Calculated properties

ordered In0.25Al0.75P in No. 156, neutral interstitial P, 32-atom cell, from the pure elements; LDA (remark: doubtful: it includes the strain energy of another functional's geometry); E_f: 2.60 eV
Ta3Nb3CN5 in No. 6; r2SCAN; mean density of states in a window of roughly ±0.4 eV centred on EF: 0.141 states/eV per atom; E_mix (ref. TaNbN2 and TaNbC2, both Pm): -37.69 meV atom⁻¹
bcc Ru; RPBE; mean density of states in a window of roughly ±0.4 eV centred on EF: 2.054 states/eV per atom
Ga2PN in No. 12; LDA (remark: doubtful: it includes the strain energy of another functional's geometry); E_mix (ref. GaP and GaN, both R-3m): -24.97 meV atom⁻¹